First-principles data

NaTaSe2 (space group R3m) by G₀W₀@r2SCAN (with r2SCAN's spin-orbit coupling added) → calculated least direct gap by G0W0 with spin-orbit coupling 1.52 eV, calculated excess of the least direct gap over the band gap by G0W0 with spin-orbit coupling 0.59 eV
Si2TeSe3 (space group P42nm) by G₀W₀@r2SCAN (with r2SCAN's spin-orbit coupling added) → calculated least direct gap by G0W0 with spin-orbit coupling 1.95 eV, calculated excess of the least direct gap over the band gap by G0W0 with spin-orbit coupling 0.43 eV
KLiTlMgSbSe4 (space group R3m) by G₀W₀@r2SCAN (with r2SCAN's spin-orbit coupling added) → calculated least direct gap by G0W0 with spin-orbit coupling 1.23 eV, calculated excess of the least direct gap over the band gap by G0W0 with spin-orbit coupling 0.05 eV
GaAl3O6 (space group R3) by G₀W₀@r2SCAN (with r2SCAN's spin-orbit coupling added) → calculated least direct gap by G0W0 with spin-orbit coupling 8.21 eV, calculated excess of the least direct gap over the band gap by G0W0 with spin-orbit coupling 0.09 eV
cadmium hafnate (space group R-3) by G₀W₀@r2SCAN (with r2SCAN's spin-orbit coupling added) → calculated least direct gap by G0W0 with spin-orbit coupling 5.09 eV, calculated excess of the least direct gap over the band gap by G0W0 with spin-orbit coupling 0.15 eV
As2Te2Se (space group R-3m) by G₀W₀@r2SCAN (with r2SCAN's spin-orbit coupling added) → calculated least direct gap by G0W0 with spin-orbit coupling 0.61 eV, calculated excess of the least direct gap over the band gap by G0W0 with spin-orbit coupling 0.08 eV
HgBe7Te8 (space group R3m) by G₀W₀@r2SCAN (with r2SCAN's spin-orbit coupling added) → calculated least direct gap by G0W0 with spin-orbit coupling 1.77 eV, calculated excess of the least direct gap over the band gap by G0W0 with spin-orbit coupling 0.42 eV
SrSiBH (space group P3m1) by G₀W₀@r2SCAN (with r2SCAN's spin-orbit coupling added) → calculated least direct gap by G0W0 with spin-orbit coupling 1.69 eV, calculated excess of the least direct gap over the band gap by G0W0 with spin-orbit coupling 0.77 eV
WAs2S2 (space group Pc) by G₀W₀@r2SCAN (with r2SCAN's spin-orbit coupling added) → calculated least direct gap by G0W0 with spin-orbit coupling 1.30 eV, calculated excess of the least direct gap over the band gap by G0W0 with spin-orbit coupling 0.07 eV
In2Ga7AlAs10 (space group P1) by G₀W₀@r2SCAN (with r2SCAN's spin-orbit coupling added) → calculated least direct gap by G0W0 with spin-orbit coupling 1.32 eV, calculated excess of the least direct gap over the band gap by G0W0 with spin-orbit coupling 0.00 eV
AuAlO2 (space group R-3m) by G₀W₀@r2SCAN (with r2SCAN's spin-orbit coupling added) → calculated least direct gap by G0W0 with spin-orbit coupling 2.51 eV, calculated excess of the least direct gap over the band gap by G0W0 with spin-orbit coupling 0.82 eV
Sr3Cd2As2Se2 (space group R-3m) by G₀W₀@r2SCAN (with r2SCAN's spin-orbit coupling added) → calculated least direct gap by G0W0 with spin-orbit coupling 1.67 eV, calculated excess of the least direct gap over the band gap by G0W0 with spin-orbit coupling 0.04 eV
magnesium orthostannate (space group Pbam) by G₀W₀@r2SCAN (with r2SCAN's spin-orbit coupling added) → calculated least direct gap by G0W0 with spin-orbit coupling 5.81 eV, calculated excess of the least direct gap over the band gap by G0W0 with spin-orbit coupling 0.10 eV
ScIn2GaN4 (space group Pmn21) by G₀W₀@r2SCAN (with r2SCAN's spin-orbit coupling added) → calculated least direct gap by G0W0 with spin-orbit coupling 2.70 eV, calculated excess of the least direct gap over the band gap by G0W0 with spin-orbit coupling 0.02 eV
Al5O6(AsO4) (space group Pmn21) by G₀W₀@r2SCAN (with r2SCAN's spin-orbit coupling added) → calculated least direct gap by G0W0 with spin-orbit coupling 7.40 eV
NbO2 (space group I41/a) by G₀W₀@r2SCAN (with r2SCAN's spin-orbit coupling added) → calculated least direct gap by G0W0 with spin-orbit coupling 1.23 eV, calculated excess of the least direct gap over the band gap by G0W0 with spin-orbit coupling 0.24 eV
Ag2CdSn3Se2S6 (space group R-3m) by G₀W₀@r2SCAN (with r2SCAN's spin-orbit coupling added) → calculated least direct gap by G0W0 with spin-orbit coupling 1.41 eV, calculated excess of the least direct gap over the band gap by G0W0 with spin-orbit coupling 0.17 eV
SbAsPCl13 (space group Cmc21) by G₀W₀@r2SCAN (with r2SCAN's spin-orbit coupling added) → calculated least direct gap by G0W0 with spin-orbit coupling 4.61 eV, calculated excess of the least direct gap over the band gap by G0W0 with spin-orbit coupling 0.10 eV
SrCa2Cd2S5 (space group R3m) by G₀W₀@r2SCAN (with r2SCAN's spin-orbit coupling added) → calculated least direct gap by G0W0 with spin-orbit coupling 3.88 eV, calculated excess of the least direct gap over the band gap by G0W0 with spin-orbit coupling 0.00 eV
Ba3BiO5 (space group Cm) by G₀W₀@r2SCAN (with r2SCAN's spin-orbit coupling added) → calculated least direct gap by G0W0 with spin-orbit coupling 3.62 eV, calculated excess of the least direct gap over the band gap by G0W0 with spin-orbit coupling 0.31 eV
Ba2AgAsSe (space group P63/mmc) by G₀W₀@r2SCAN (with r2SCAN's spin-orbit coupling added) → calculated least direct gap by G0W0 with spin-orbit coupling 1.24 eV, calculated excess of the least direct gap over the band gap by G0W0 with spin-orbit coupling 0.08 eV
Zn2BeTe3 (space group Cc) by G₀W₀@r2SCAN (with r2SCAN's spin-orbit coupling added) → calculated least direct gap by G0W0 with spin-orbit coupling 2.96 eV, calculated excess of the least direct gap over the band gap by G0W0 with spin-orbit coupling 0.05 eV
Li3InN2 (space group Ia-3) by G₀W₀@r2SCAN (with r2SCAN's spin-orbit coupling added) → calculated least direct gap by G0W0 with spin-orbit coupling 2.55 eV, calculated excess of the least direct gap over the band gap by G0W0 with spin-orbit coupling 0.00 eV
CsRb2VSe3S (space group Pnma) by G₀W₀@r2SCAN (with r2SCAN's spin-orbit coupling added) → calculated least direct gap by G0W0 with spin-orbit coupling 2.94 eV, calculated excess of the least direct gap over the band gap by G0W0 with spin-orbit coupling 0.00 eV